Calculated properties

Calculations on the gas-phase reaction VCp2 → VCp + Cp with ωB97M(2)//PBE0-D3(BJ) (remark: not checked against measurements) yield a BDE at 298 K of 508.3 kJ mol⁻¹. With CCSD(T)//PBE0-D3(BJ), we obtain for the gas-phase reaction ZrBr3 → ZrBr2 + Br (remark: not checked against measurements; a ground state's spin is unsure) a BDE at 298 K of 445.3 kJ mol⁻¹.